When orthorhombic TiGeO4 (Cmmm) (in the SnGeO4 lattice) is calculated with LDA, the computed band gap is 0.7 eV. When hexagonal TaW3Se6Te2 (P-6m2) is calculated with rev-vdW-DF2, the computed band gap is 0.0 eV. When monoclinic Ni3Mg4 (C2/m) (biaxial ε∥ = -1.5%, (001) plane) is calculated with LDA, the computed band gap is 0.0 eV. When hexagonal AlHf4N3 (P63/mmc) is calculated with TPSS, the computed band gap is 0.0 eV. We ran GFN1-xTB (tight binding) on trigonal ReMo3S4Se4 (P3m1) (biaxial ε∥ = +2%, (0001) plane) (remark: doubtful: it relaxed to a cell whose proportions differ from the given one's by over 8%) and found that its computed band gap is 0.0 eV. When tetragonal PrOCl (P4/nmm) is calculated with PBEsol, the computed band gap is 0.0 eV. When CrMnSi2 (P21) (+3% uniaxial strain along [010]) is calculated with PBEsol, the computed band gap is 0.0 eV. When orthorhombic Nb2LiO5 (Cmmm) is calculated with PBE, the computed band gap is 0.0 eV. We ran PBE on hexagonal Ru6LuYC4 (P6/mmm) (+2.25% equibiaxial strain in (0001), other strain components zero) and found that its computed band gap is 0.0 eV. We ran PBE on trigonal GaAl2La3O9 (P-3m1) and found that its computed band gap is 3.4 eV. We ran PBE on monoclinic Zn6MgO7 (C2/m) (in the CdZn6O7 lattice) and found that its computed band gap is 0.8 eV. We ran r2SCAN+rVV10 on Na2CoSnO4 (C2/m) (-2% biaxial strain in the (001) plane) and found that its computed band gap is 1.4 eV. We ran WC on orthorhombic SnAl2Zr (Pmm2) (uniaxial ε_[100] = +2%, ε⊥ = 0) and found that its computed band gap is 0.0 eV. We ran PBE0 on orthorhombic Al6P2AsSb3 (Pmm2) and found that its computed band gap is 2.2 eV. When 8H-ZnS (biaxial ε∥ = +1.6%, (0001) plane) is calculated with r²SCAN, the computed band gap is 2.6 eV. Experimentally, unstrained ZnS (8H, P63mc) has a band gap of 3.83 eV. We ran HSE06@PBE on cubic Cs2SeBr6 (Fm-3m) (biaxial ε∥ = +0.5%, (001) plane) and found that its computed band gap is 2.6 eV. We ran HSE06@PBE on thortveitite-type Mg2As2O7 (C2/m) (+1% uniaxial strain along [100]) and found that its computed band gap is 4.9 eV. When rhombohedral SnIn5 (R32) is calculated with PBE+SOC, the computed band gap is 0.0 eV. We ran r²SCAN on cubic LaAlO3 (Pm-3m) (+1% biaxial strain in the (111) plane) and found that its computed band gap is 4.0 eV. When unstrained LaAlO3 (amorphous) is measured, the band gap is 5.6 eV. We ran PBE on zinc-blende ZnSe (F-43m) (biaxial ε∥ = +2%, (111) plane) and found that its computed band gap is 0.9 eV. In experiments on unstrained ZnSe (F-43m), the band gap is 2.82 eV. When a 2D slab of ordered GeS0.5Se0.5 (uniaxial ε = +1% along the shortest lattice translation) is calculated with PBEsol, the computed band gap is 1.0 eV. When NbN (P63/mmc) (on the lattice of ZrN) is calculated with MS2, the computed band gap is 0.0 eV. Experiment gives unstrained NbN (δ, cubic, Fm-3m) a band gap of 0 eV (a metal, no gap). We ran r²SCAN on GaB3N2Sb2 (Pmm2) (on the lattice of GaB3N2As2) and found that its computed band gap is 0.0 eV. We ran PBE0@PBE on rhombohedral ZrLi8O6 (R-3) (under 9 GPa) and found that its computed band gap is 7.9 eV. We ran HSE06@PBE on W2MoO9 (Cmmm) (+2% biaxial strain in the (001) plane) and found that its computed band gap is 1.8 eV. When rutile TiO2 (P42/mnm) (uniaxially strained by -1.5% along [001]) is calculated with HSE06, the computed band gap is 3.4 eV. In the lab, unstrained TiO2 (rutile, P42/mnm) shows a band gap of 3.03 eV. We ran HSE06 on NaI (Fm-3m) (at 2 GPa) and found that its computed band gap is 5.0 eV. As measured, NaI (Fm-3m) at ambient pressure has a band gap of 5.9 eV. When tetragonal Al2InSb3 (I-4m2) is calculated with PBE0@PBE, the computed band gap is 2.1 eV. When rhombohedral Al3Ir (R-3m) is calculated with LDA (VWN), the computed band gap is 0.0 eV. When Y2ScGaN4 (P2/m) is calculated with r2SCAN0, the computed band gap is 2.6 eV. We ran HSE06 on alpha-FeBiO3 (under 10 GPa) and found that its computed band gap is 3.2 eV. When SnGe3SSe3 (Pm) is calculated with LDA, the computed band gap is 0.5 eV.